Calculated properties

crystal, symmetry, functional, volume [Å3/atom]
BaZnMoF7, "P21/c, #14", r²SCAN+U, 13.9
Zn2AsN3, "Cmc21, #36", r2SCAN, 11.5
AlSbO4, Pbcn, r2SCAN, 9.9
La3ThO5N, P-3m1, HSE06, 16.3
Sr2Pt7AlAs3, "I-4m2, #119", r2SCAN, 18.6
Tl2ZnSnTe4, "I-42m, #121", r²SCAN+rVV10, 31.6
MgCdP4, "F222, #22", r²SCAN+rVV10, 21.7
PtB5P7O26, "P2, #3", r2SCAN, 11.3